Computed values

SrPd2Zn (#12), neutral Zn on the Pd site, 36-atom cell, chemical potentials of the pure elements by vdW-DF2 (remark: doubtful: it includes the strain energy of another functional's geometry) -> ΔE_f 0.88 eV
Zn2GeSiN4 (#6), neutral Si on the Ge site, 32-atom cell, chemical potentials of the pure elements by PBEsol -> ΔE_f -2.19 eV